crystal  space group  case  functional  remark  result  experiment
MoGaSb  I4mm, #107  in the MoAlSb lattice  r2SCAN  -  electronic DOS in a window of about ±0.2 eV centered on the Fermi energy 0.122 states/eV per atom; intraband plasma frequency ωp (isotropic average) 1.577 eV; Drude plasma frequency for light polarized in the basal plane 1.479 eV; bare c-axis plasma frequency ωp,c 1.756 eV; ρ0λ averaged over transport directions 82.15 10⁻¹⁶ Ω m²; in-plane ρ0 × λ (⊥ c) 90.66 10⁻¹⁶ Ω m²  -
BaPdNiAl  R3m, #160  -  r2SCAN  -  electronic DOS in a window of about ±0.2 eV centered on the Fermi energy 0.515 states/eV per atom; Fermi velocity averaged over the Fermi surface 4.524 10⁵ m/s; intraband plasma frequency ωp (isotropic average) 4.396 eV; Drude plasma frequency for light polarized in the basal plane 5.166 eV; ρ0λ averaged over transport directions 14.41 10⁻¹⁶ Ω m²; in-plane ρ0 × λ (⊥ c) 10.77 10⁻¹⁶ Ω m²  -
Ca2CuAl7  P4mm  -  r2SCAN  -  electronic DOS in a window of about ±0.2 eV centered on the Fermi energy 0.235 states/eV per atom  -
Co2ZrGe2  I4/mmm, #139  +0.8% (110) biaxial strain  r2SCAN+rVV10  -  electronic DOS in a window of about ±0.2 eV centered on the Fermi energy 0.520 states/eV per atom; total energy per atom referenced to zero strain 2.057 meV atom⁻¹; mean biaxial stress (tension positive) 2.814 GPa  -
GeSiC  Imm2, #44  -1.5% strain applied along the [100] axis  GFN1-xTB (tight binding)  -  electronic DOS in a window of about ±0.2 eV centered on the Fermi energy 0.105 states/eV per atom; total energy per atom referenced to zero strain 2.374 meV atom⁻¹; uniaxial stress σ (positive in tension) -2.614 GPa  -
HfAuLi2  F-43m, #216  -  SCAN  -  electronic DOS in a window of about ±0.2 eV centered on the Fermi energy 1.198 states/eV per atom; Fermi velocity averaged over the Fermi surface 1.457 10⁵ m/s  -
1T-NbSe2  P-3m1, #164  [11-20]–[0001] shear strain: +3.6%  r2SCAN+D3(BJ)  -  electronic DOS in a window of about ±0.2 eV centered on the Fermi energy 0.599 states/eV per atom; Fermi velocity averaged over the Fermi surface 4.554 10⁵ m/s; total energy per atom referenced to zero strain 1.613 meV atom⁻¹; τ 0.616 GPa  -
TiCu3  Pmmn  -  r2SCAN+D3(BJ)-ATM  -  electronic DOS in a window of about ±0.2 eV centered on the Fermi energy 0.610 states/eV per atom  -
Si4C3Ge  P-43m, #215  -3% (001) biaxial strain  PBEsol+D3(BJ)  doubtful: the k-mesh, or the interpolation on it, may be too coarse  electronic DOS in a window of about ±0.2 eV centered on the Fermi energy 0.175 states/eV per atom  -
HfPtS3Te  P3m1  -  SCAN  -  electronic DOS in a window of about ±0.2 eV centered on the Fermi energy 0.161 states/eV per atom  -
BaSr3Pd  I4mm, #107  -  PBEsol  -  electronic DOS in a window of about ±0.2 eV centered on the Fermi energy 0.698 states/eV per atom; Voigt–Reuss–Hill shear modulus 10.38 GPa; VRH Young's modulus 25.51 GPa; elastic stiffness constant C11 36.63 GPa; elastic stiffness constant C12 10.21 GPa; elastic stiffness constant C13 7.69 GPa  -
ZrCuPdAu  Pmmm, #47  -  PBEsol  -  electronic DOS in a window of about ±0.2 eV centered on the Fermi energy 1.116 states/eV per atom; Fermi velocity averaged over the Fermi surface 2.631 10⁵ m/s  -
La2AlTe  P4/mmm, #123  -  r2SCAN+rVV10  -  electronic DOS in a window of about ±0.2 eV centered on the Fermi energy 0.792 states/eV per atom; Fermi velocity averaged over the Fermi surface 3.370 10⁵ m/s  -
Ga3AlP2Sb2  P3m1, #156  in the Ga3AlAs2Sb2 lattice  PBEsol  -  electronic DOS in a window of about ±0.2 eV centered on the Fermi energy 0.054 states/eV per atom  -
L12 VPt3  -  +2% strain applied along the [111] axis  r2SCAN  -  electronic DOS in a window of about ±0.2 eV centered on the Fermi energy 0.931 states/eV per atom; near-EF spin polarization 60.06 %; maximum local spin moment 1.742 Bohr magnetons; total energy per atom referenced to zero strain 6.368 meV atom⁻¹; uniaxial stress σ (positive in tension) 6.762 GPa  unstrained VPt3 (phase not stated): ordered moment = 1 μB (for V, 1.7 K, atomically ordered)
CaZn2P  Cm  on the lattice of CaAu2P  HSE06  -  electronic DOS in a window of about ±0.2 eV centered on the Fermi energy 0.324 states/eV per atom; Fermi velocity averaged over the Fermi surface 6.170 10⁵ m/s  -